4H-SiC(11-20) surface covered with nitrided SiO2, C atom (bonded to 1 H at 1.11 Å and 3 Si at 1.92 to 1.93 Å; bonded to the added H; 2.3 Å into the 4H-SiC from the interface) at interstitial H (charge +1; 3.3 Å into the 4H-SiC from the interface) in a stack; PBEsol ΔSCF on HSE06 geometries (remark: atoms' shifts narrowly missed their lab check; one small model of the interface); core-level C 1s binding-energy shift (relative to the same atom without the defect) 1.52 eV; initial-state part of the C 1s shift (relative to the same atom without the defect) 1.55 eV; final-state (screening) part of the C 1s shift (relative to the same atom without the defect) -0.03 eV
beta-Si3N4 (0001) (clean surface), C atom (bonded to 3 H and N; one of 4 alike) of intact adsorbed SiMe2(NMe2)2, adsorbed at an areal density of 0.67/nm²; HSE06 ΔSCF on r²SCAN+rVV10 geometries (remark: not checked against measurements; the surface is metastable, as it has a lower form; at best metastable, as a reacted form is lower); core-level C 1s binding-energy shift (relative to C bonded to 3 H and N in gaseous SiMe2(NMe2)2) 0.20 eV